DFT results

formula	symmetry	case	functional	remark	result
an adatom of O on free-standing monolayer WSi2N4	-	-	HSE06 hybrid DFT	such values missed their lab check	(1+/0) thermodynamic transition level above the valence band edge -0.40 eV; (1+/0) thermodynamic transition level below the conduction band edge 3.04 eV; ε(+1/0) vs. vacuum -5.88 eV; (0/1-) thermodynamic transition level above the valence band edge 0.55 eV; (0/1-) thermodynamic transition level below the conduction band edge 2.09 eV; ε(0/-1) vs. vacuum -4.93 eV
zinc-blende Ge0.5Si0.5	No. 216	hafnium incorporated on the silicon sublattice, modeled as ordered, uncharged defects at 1E20/cm³	HSE06 (partly with r2SCAN force constants) + T-matrix and Boltzmann transport	the same calculation in r2SCAN missed its lab check; from a small supercell, whose images affect the defect strongly; the real, disordered material conducts heat much less well	reduction in lattice thermal conductivity at 300 K 76 %; additional thermal resistivity at 300 K 24 m K/kW
bare CoSi2(111) slab with a Si-Co-Si top trilayer	-	butanethiol adsorbed, surface cell area 1.10 nm², p = 10 Pa	transition-state theory on r2SCAN+rVV10	not checked against measurements	log10 of the equilibrium fractional coverage of the molecular (non-dissociated) precursor state at 250 °C, ignoring its reactions -2.0
amorphous InGaZnO4 (cooled at 270 K/ps)	-	Zn atom (bonded to 4 O; 3.01 Å from the defect) at interstitial H (charge -1; as H on metal; nearest metals Zn at 1.6 Å, In at 1.8 Å, Ga at 2.5 Å, Zn at 3.0 Å and In at 3.2 Å)	LAK on r2SCAN geometries	such values missed their lab check; a learned potential made the glass; usually not the lowest form at this charge	⁶⁷Zn NQCC (C_Q) 17.3 MHz
aqueous ligand substitution [VO2Cl(H2O)3] + H⁺ + Cl⁻ → [VOCl2(OH)(H2O)2] + H2O	-	-	r2SCAN-D4/SMD//B3LYP-D4 with 12 explicit outer waters	not checked against measurements, and ωB97M-V/SMD's mean absolute error on binding constants is 1.8 log units; a species may have a lower form	log_10 K (25 °C) -3.3
reaction Ti(N(CH3)2)2(NH3)* → Ti(N(CH3)2)2(NH2)* + H* on N/Ti-terminated TiN(100)	-	-	harmonic transition-state theory on RPBE//rev-vdW-DF2	the barrier may be too low, as DFT didn't follow the whole path	log10(kf/s⁻¹) at 200 °C 9.0; log10(kf/s⁻¹) at 300 °C 9.6; log10(kf/s⁻¹) at 400 °C 10.0; common logarithm of the rate constant of the back reaction in s⁻¹ per site, at 300 °C and unit coverages 6.1
180° domain wall on the (10-10) plane in wurtzite Ga0.750Sc0.250N	-	IDB* zigzag inversion boundary, a single random decoration of 216 lattice sites	HSE06 on r2SCAN+rVV10 geometries	not checked against measurements	domain wall energy density 205 mJ/m²
the gas-phase reaction P(NEt2)3 → PH(NEt2)2 + EtN=CHMe	-	-	transition-state theory on ωB97M(2)//PBE0-D3(BJ)	not checked against measurements	log10 of the high-pressure-limit rate constant in s⁻¹ at 200 °C -16.1; log10 of the high-pressure-limit rate constant in s⁻¹ at 300 °C -10.9; log10 of the high-pressure-limit rate constant in s⁻¹ at 400 °C -7.2
tricarbonyl(2,3-dimethylbutadiene)ruthenium adsorbed on hydroxylated monoclinic HfO2(-111), with 2.3 terminal OH and 2.3 bridging OH per nm²	-	not dissociated, surface concentration 0.76E14 cm-2	r2SCAN+rVV10	-	adsorbate net charge from Bader analysis 0.01 e; adsorbate-induced shift of the vacuum level -0.70 eV
amorphous phase of In-Ga-Zn-O with 1:2:1 cation stoichiometry	-	O atom (bonded to 1 In and 2 Ga; 3.98 Å from the defect) at an O vacancy holding one H (charge -1; as H on metal; the missing O was bonded to 1 In, 2 Ga and 1 Zn; nearest metals Ga at 1.6 Å, In at 1.8 Å, Ga at 2.1 Å, Zn at 2.6 Å and Zn at 3.6 Å)	r2SCAN meta-GGA	not checked against measurements; a learned potential made the glass; metals trap two of the electrons, and in HSE06 such forms are almost never as stable as charge +1; without the cell's charged background, about 0.2 eV higher per unit of positive charge; with the core hole its sign may differ	O 1s binding energy shift in the initial-state approximation, relative to the O mean in the pristine film 0.00 eV; initial-state contribution to the O 1s binding energy shift, referenced to the same atom with no defect present 0.19 eV
beta-WB	No. 63	monocrystalline with (101) top facet, current flow in the plane of that facet and normal to [10-1], zero surface specularity	r2SCAN + a Boltzmann size-effect model	not checked against measurements; its bulk resistivity comes from a calculation that missed its lab check	thin-film resistivity at 295 K and 5 nm thickness 20.0 micro-ohm cm; thin-film resistivity at 295 K and 10 nm thickness 16.1 micro-ohm cm; thin-film resistivity at 295 K and 20 nm thickness 14.1 micro-ohm cm
CH3N(CH3)CH2CHN(CH3)CH3(ads) on NiAl(110) with Al/Ni termination	-	-	rev-vdW-DF2	-	minimum adsorbate–surface N–Al distance 2.14 Å; minimum adsorbate–surface C–Ni distance 2.01 Å; length of the longest C-N bond within the adsorbed species 1.53 Å; intramolecular C–C bond length of the adsorbed species 1.53 Å
amorphous oxide of In and Zn in the atomic ratio 1:2	-	O atom (bonded to 3 In and 1 Zn; 3.33 Å from the defect) at an O vacancy (charge +2; the missing O was bonded to 4 In; nearest metals In at 2.4 Å, In at 2.4 Å, In at 2.5 Å, In at 2.7 Å and Zn at 3.0 Å)	LAK on r2SCAN geometries	such values missed their lab check; a learned potential made the glass; the structure isn't a minimum in HSE06	oxygen-17 quadrupolar coupling C_Q 2.15 MHz
bare W(110)	-	reaction MoCl5 → MoCl5* (between the inhibitors) at a full inhibitor layer of hexanethiol (bound by HexSH → C6H13S* + ½ H2; 6.1 per nm²), less one molecule per cell,, 1.48 nm² cell	rev-vdW-DF2//r2SCAN+rVV10	not checked against measurements; the adsorbed precursor is ionized, so this holds only at about one per cell; the inhibitors move aside, over an unknown barrier; the reference layer relaxed to a lower form; the top may be a constrained point on the way into the layer	activation energy from the adsorbed state 1.47 eV
S substituting for Co at the coincidence interface of Si-terminated CoSi2(111) with bcc Ta(110)	-	interfacial solute density of one atom per 1.22 nm², 5:8 surface cells in coincidence at 24.7°, tantalum layer strained by 0.5% and -1.5%	r2SCAN meta-GGA	not checked against measurements; an idealized interface, with no sites tried inside the Ta; the conductor would break within itself first	free-surface segregation energy (substitutional, bulk CoSi2 reference, solute on the CoSi2 fracture face, negative = binding) -2.32 eV
SiO2/Si0.75Ge0.25(001) strained to Si	-	Si dangling bond (backed by two Si and one Ge, a centre of the Pb family) near the interface, 0.9 Å into the Si0.75Ge0.25 from interface 1, total charge 0, reaction: Si-H + H2O → Si-OH + H2	HSE06 + transition-state theory with a kT/h prefactor	one path at one site in one model; an end point may not be fully relaxed; not checked against measurements	common logarithm of the zero-point-corrected back-reaction rate in s⁻¹ at 125 °C -9.4; common logarithm of the zero-point-corrected back-reaction rate in s⁻¹ at 400 °C -0.1